Simulation summary

polar orthorhombic (Pca21) HfO2 with Ca on 6.25% of the cation sites and compensating vacancies on 3.12% of the O sites, stress-free, one quasi-random Hf30Ca2O62 cell / r2SCAN (remark: not checked against measurements) / mean optical permittivity 4.58
isolated neutral V–As diatomic system, CM-frame energies, classical scattering off the repulsive wall of the lowest electronic state found / scalar-relativistic LDA (remark: not checked against measurements) / momentum-transfer cross section (at 100 eV) 3.70 Å² / momentum-transfer cross section (at 300 eV) 2.27 Å² / momentum-transfer cross section (at 1000 eV) 1.15 Å² / momentum-transfer cross section (at 3000 eV) 0.581 Å²
Sn3Sc5 in P63/mcm, structure optimized with r2SCAN / LAK / ballistic conductance per area (across the (0001) plane) 0.218 ×10¹⁵ S/m² / ballistic conductance per area (across the (10-10) plane) 0.208 ×10¹⁵ S/m² / ballistic conductance per area (across the (11-20) plane) 0.207 ×10¹⁵ S/m² / ballistic conductance per area (across the (10-11) plane) 0.218 ×10¹⁵ S/m²
HCOOH adsorbate on NH2/NH-terminated β-Si3N4(0001) (6.0 NH2 nm⁻², 6.0 NH nm⁻²), non-dissociative adsorption, θ = 0.67 nm⁻² / RPBE-D3//r²SCAN+rVV10 (remark: not checked against measurements) / adsorption energy (negative if bound) -0.74 eV
amorphous MoO3 with 4.1 OH/nm² (model of the native oxide on Mo), reaction Mo(NMe2)4 → Mo(NMe2)3* + NMe2* (with one of the surface's O pulled off it and onto the Mo; Mo(NMe2)4 = tetrakis(dimethylamido)molybdenum), simulation cell cross-section 1.46 nm² / HSE06-D3(BJ)//r²SCAN+rVV10 (remark: r2SCAN+rVV10 missed its lab check on barriers; from a constrained structure, not a true saddle; its electronic state is in doubt; one patch of a glass that a learned potential made) / activation barrier (from the adsorbed state) 2.14 eV / transition-state energy (relative to the separated reactants) -0.91 eV
reaction Ni(tmeda)* → Ni* + tmeda* on Si-terminated NiSi2(111), tmeda: tetramethylethylenediamine / RPBE//rev-vdW-DF2 (remark: this method puts whole depositions too far uphill) / reaction energy (each species adsorbed separately) 0.23 eV
Sc-substituted polar orthorhombic Hf0.5Zr0.5O2 with Sc on 6.25% of cation sites and 1.56% of the O sites vacant to compensate it, Hf15Zr15Sc2O63 SQS (one configuration), (001) film strained biaxially by +3%, collective polarization reversal, anions crossing the cation planes, Pbcm-mediated / PBEsol (remark: the same calculation in r2SCAN+rVV10 missed its lab check; real films switch at far lower fields) / intrinsic coercive field from the path's steepest slope (forward) 16.0 MV/cm / intrinsic coercive field from the path's steepest slope (backward) 15.7 MV/cm
amorphous InGaO_x (In/Ga = 3/1), O atom (bonded to 3 In; 3.35 Å from the defect) at an O vacancy holding two H (charge +2; as one H on metal and a hydroxyl; the missing O was bonded to 2 In and 2 Ga; nearest metals Ga at 2.0 Å, In at 2.2 Å, Ga at 2.2 Å, In at 2.7 Å and Ga at 3.4 Å) / LAK on r²SCAN geometries (remark: such values missed their lab check; a learned potential made the glass) / quadrupole coupling C_Q of ¹⁷O 2.97 MHz
wurtzite AlN alloyed with Mg and Ge at 4.17% and 4.17% of the cation sites, respectively, cell and ions relaxed to zero stress, single Al44Mg2Ge2N48 SQS cell / r²SCAN+rVV10 / effective coordination number of N 4.0 / mean bond length of N 1.892 Å
the reaction HCl* → Cl* + H* on Mo(110) precovered with 8.0 Cl per nm², 1.12 nm² cell / rev-vdW-DF2 (remark: the layer rearranges into a higher form than its reference, and a lower one may exist; the saddle is mainly another motion than the bond's breaking) / Cl-H distance in the transition state (breaking bond) 1.33 Å / magnitude of the transition state's imaginary frequency (rigid slab) 285 cm-1 / net Bader charge on the adsorbate in the transition state -0.02 e / zero-point correction to the forward barrier -0.02 eV
wurtzite AlN with Ca on 8.33% of the cation sites and Si on 8.33% of the cation sites, (0001) film at +1% biaxial strain, one quasi-random Al40Ca4Si4N48 cell, single domain / r2SCAN (remark: not checked against measurements) / piezoelectric constant e33 1.66 C/m² / piezoelectric constant e31 -0.46 C/m² / piezoelectric constant e15 -0.28 C/m² / piezoelectric constant e31,f of a clamped film -1.04 C/m²
bare Ru(0001), surface Ru atom (bonded to 9 Ru, and to Cl of the adsorbate; level with the adsorbate-free surface's top heavy atom; one of 3 alike) beside reacted HCl (split into Cl (on Ru) and H (on Ru)), coverage 0.99 per nm² / RPBE ΔSCF on r²SCAN+rVV10 geometries (remark: other products may be lower) / core-level Ru 3d5/2 binding energy (from the Fermi level, calibrated to one measured line) 279.75 eV / core-level Ru 3d5/2 binding-energy shift (relative to the substrate's own line) -0.25 eV
gas-phase reaction PdMe2(cod) → PdMe(cod) + Me, cod: 1,5-cyclooctadiene / a collision-limit estimate on r²SCAN-D4//PBE0-D3(BJ) (remark: not checked against measurements) / log10 of an upper bound on the high-pressure rate constant in s⁻¹ (200 °C) -5.9 / log10 of an upper bound on the high-pressure rate constant in s⁻¹ (300 °C) -1.5 / log10 of an upper bound on the high-pressure rate constant in s⁻¹ (400 °C) 1.5
a shorted capacitor of polar (Pca21) Hf0.5Zr0.5O2 (001) between Mo(110) electrodes, 8 cation planes thick, ordered alloy, bcc Mo strained to fit the film, abrupt single-domain model, polarization counted from cubic fluorite, with 1/6 O added for each outermost cation at its top interface / RPBE on r²SCAN+rVV10 geometries (remark: not checked against measurements) / difference between the polarities in the two interfaces' mean electron barrier (polarized up minus down) 0.10 eV / energy difference between the polarities (polarized up minus down) -0.05 J/m²
bare TiN(100) slab, inhibitor layer of CF3COOH (bound by CF3COOH → C2O2F3* + ½ H2), simulation cell cross-section 1.78 nm² / rev-vdW-DF2//r²SCAN+rVV10 (remark: r2SCAN+rVV10 missed its lab check on layers' densities and losses) / reaction energy per added molecule (from 3.9 to 4.5 per nm²) -2.25 eV / reaction energy per added molecule (from 4.5 to 5 per nm²) -2.17 eV / reaction energy per added molecule (from 5 to 5.6 per nm²) -1.52 eV / reaction energy per added molecule (from 5.6 to 6.2 per nm²) 2.05 eV
MoC in P-6m2, slip by 1/3[2-1-10] on (01-10) / LDA on r²SCAN geometries (remark: not checked against measurements) / unstable stacking fault energy (relaxed only along the normal) 4241 mJ/m²
formation of the AlBr2(CO)⁺/Br⁻ ion pair in electron collisions with free AlBr3(CO) molecules / PBE0-D3(BJ)//ωB97X-D3(BJ) (remark: not checked against measurements) / thermochemical threshold energy at 0 K 7.95 eV
OH-terminated amorphous SiO2 (4.1 OH nm⁻²), surface Si atom (bonded to 3 O, and to O of the adsorbate; 1.3 Å below the adsorbate-free surface's top heavy atom) beside reacted butanal (inserted into a surface Si-O bond), θ = 0.69 nm⁻² / HSE06 ΔSCF on r²SCAN+rVV10 geometries (remark: its lab check passed, but had no case like this; one small patch, and a learned potential made the glass; the surface is metastable, as it has a lower form; other products may be lower) / core-level Si 2p3/2 binding energy (from the vacuum level of the adsorbate-free surface, calibrated to one measured line) 109.01 eV / core-level Si 2p3/2 binding-energy shift (relative to the substrate's own line) 0.10 eV
CH2F2 adsorbed on bare C54-TiSi2(001), coverage 0.64 per nm², intact / optB88-vdW (remark: the thin slab distorts; the surface is metastable, as it has a lower form) / shortest bond from adsorbate F to surface Ti 2.26 Å
Er-substituted polar orthorhombic ZrO2 with Er on 12.5% of cation sites and 3.12% of the O sites vacant to compensate it, stress-free, one Zr28Er4O62 SQS, monodomain, 1 = long axis, 3 = polarization direction with fluorite as the nonpolar reference / HSE06 (remark: not checked against measurements; a more distorted form of the stress-free polar phase is lower) / piezoelectric constant d33 -0.9 pm/V / piezoelectric constant d31 -1.2 pm/V / piezoelectric constant d32 -2.4 pm/V / piezoelectric constant d15 -0.8 pm/V / piezoelectric constant d24 9.3 pm/V / piezoelectric constant d33,f of a clamped film (along c) -2.00 pm/V
gas-phase reaction TeH(nPr) → Te + C3H8 / ωB97M-V//PBE0-D3(BJ) (remark: not checked against measurements; spin-orbit coupling is treated only roughly) / reaction enthalpy at 298 K 62.8 kJ/mol / Gibbs energy of reaction at 298 K and 1 bar 30 kJ/mol / Gibbs energy of reaction at 500 K and 1 bar 8 kJ/mol / Gibbs energy of reaction at 700 K and 1 bar -13 kJ/mol
W (wolfram) in Im-3m, interstitial I (I_i), P_HI = P_H2 = 1 bar, solid solution only, compounds not considered / r²SCAN+rVV10 on rescaled r²SCAN geometries (remark: not checked against measurements; the small cell strains the interstitial, raising its energy) / log10 of the solubility in I atoms per host atom (100 °C) -204.5 / log10 of the solubility in I atoms per host atom (400 °C) -115.6 / log10 of the solubility in I atoms per host atom (800 °C) -74.2
PdMgCa in Pnma, DFT-r2SCAN optimised structure, b0 < a0 < c0 / r2SCAN / product ρλ of resistivity and mean free path (constant mean free path, along a) 16.6 ×10⁻¹⁶ Ω m² / product ρλ of resistivity and mean free path (constant mean free path, along b) 14.5 ×10⁻¹⁶ Ω m² / product ρλ of resistivity and mean free path (constant mean free path, along c) 18.4 ×10⁻¹⁶ Ω m² / product ρλ of resistivity and mean free path (constant mean free path, from the conductivity's mean over directions) 16.3 ×10⁻¹⁶ Ω m²
an O vacancy near the interface of HfO2/SiO2 on Si0.75Ge0.25(001) strained to Si, 0.3 Å into the Si0.75Ge0.25 from interface 1, the upper (001) face of Si0.75Ge0.25 against SiO2, total charge 0, reaction: among the atoms of Si-Si + HCl, a step that breaks Si-Si and O-H and forms Si-H and Si-H / HSE06 (remark: one path at one site in one model; not checked against measurements) / energy of the initial state relative to the neutral site alone and HCl in the gas -0.83 eV
bilayer of a-HfO2 on top of a-In2O3, O atom (bonded to 3 In at 2.05 to 2.12 Å; 4.1 Å into the amorphous In2O3 from the interface) in a stack / HSE06 ΔSCF (remark: atoms' shifts narrowly missed their lab check; one small model of the interface) / core-level O 1s binding-energy shift (relative to the mean line inside the amorphous In2O3) -0.83 eV
dissociation of adsorbed NO into adsorbed N and O on Al-terminated RuAl(100) / RPBE//rev-vdW-DF2 / activation barrier from the adsorbed reactant 0.03 eV
clean (100) surface of silicon with p(2×2) ordering of buckled dimers, C atom (bonded to 3 H and C; one of 2 alike) of intact adsorbed iPrOH, θ = 0.85 nm⁻² / r²SCAN ΔSCF on r²SCAN+rVV10 geometries / core-level C 1s binding energy (from the vacuum level of the adsorbate-free surface, calibrated to one measured line) 290.54 eV
the aqueous cleavage of the Si-O bond of SiF3-OAs(OH)2 (a cluster model of arsenic-doped oxide) by water, 3 further explicit waters, in pure water, associative path / PBE0-D3(BJ)/SMD//B3LYP-D4 (remark: this method missed its lab check; the change with temperature is unreliable) / log10 of the Eyring rate per bond in s⁻¹ (80 °C, in pure water) 7.6 / log10 of the Eyring rate per bond in s⁻¹ (160 °C, in pure water) 7.0
CH4(a) → CH3(a) + H(a) on the Co(0001) facet / optB88-vdW//rev-vdW-DF2 (remark: not checked against measurements) / reaction energy (each species adsorbed separately) -0.06 eV
solid La2(C4H14NSi2)6 (C4H14NSi2 has SMILES C[SiH](C)[N-][SiH](C)C), molecular solid crystallizing in P-1, primitive cell containing 2 formula units / r²SCAN-D4//rev-vdW-DF2 (remark: the same calculation in rev-vdW-DF2 missed its lab check on differences between like compounds; melting and decomposition are ignored; this method overstates metal-organics' vapor pressures, on average over tenfold) / log10 of the vapor pressure in Pa (25 °C) -4.1 / log10 of the vapor pressure in Pa (125 °C) 2.5 / log10 of the vapor pressure in Pa (175 °C) 4.8 / log10 of the vapor pressure in Pa (225 °C) 6.5 / sublimation temperature at a vapor pressure of 1 Torr 390 K
hydroxylated monoclinic HfO2(-111), with 2.3 terminal OH and 2.3 bridging OH per nm², surface Hf atom (bonded to 6 O, and to Cl of the adsorbate; 1.9 Å below the adsorbate-free surface's top heavy atom; one of 2 alike) beside intact adsorbed TiCl4, coverage 0.76 per nm² / HSE06 ΔSCF on r²SCAN+rVV10 geometries (remark: its lab check passed, but had no case like this; its calibration, in a metal, may not carry over; a bond of the surface opens; less sure for a transition metal in a compound) / core-level Hf 4f7/2 binding energy (from the vacuum level of the adsorbate-free surface, calibrated to one measured line) 21.33 eV
wurtzite aluminium nitride, substitutional Ge on the N site (Ge_N), charge +2, spin 3/2, about C3v symmetry, nucleus: N with 4 Al at 1.84 to 1.91 Å, 3.17 Å from the atom with the most spin, mean of 6 alike / r²SCAN on HSE06 geometries (remark: in a test radical the isotropic part was over 25% off the all-electron value) / isotropic ¹⁴N hyperfine coupling a 4.08 MHz / axial ¹⁴N hyperfine coupling b (A∥ = a + 2b) 1.34 MHz